## Ga2AlBN4 in No. 111, neutral native N interstitial (N_i), calculated in a cell of 32 atoms
DFT-PBEsol results
total spin moment per cell: 1 μB
largest local magnetic moment (spin contribution): 0.370 μB

## ZrI4 in No. 15, neutral vacancy on the I sublattice (V_I) (site 3 of 4), calculated in a cell of 40 atoms
r2SCAN+rVV10 results
total spin moment per cell: 1 μB
largest local magnetic moment (spin contribution): 0.338 μB